Computed values

At the HSE06 level, an aluminum-for-germanium substitution (Al_Ge) (site 5 of 5) in ordered Ge₂.₅Si₁.₅C₃ (space group #8) (on 1 of 20 sublattice sites) shows a substitution energy of -0.55 eV.